DFT results

intermetallic Sc<sub>6</sub>Rh<sub>5</sub>Ir [Cmmm] | r2SCAN | electronic density of states at the Fermi level N(E<sub>F</sub>): 0.26 per eV per atom
intermetallic La<sub>2</sub>Pd<sub>2</sub>Ag [P4/mbm] | r2SCAN | imaginary part of the interband dielectric function at 0.5 eV: 57 | imaginary part of the interband dielectric function at 0.75 eV: 58 | imaginary part of the interband dielectric function at 1 eV: 37 | imaginary part of the interband dielectric function at 1.25 eV: 21 | imaginary part of the interband dielectric function at 1.5 eV: 17 | imaginary part of the interband dielectric function at 2 eV: 13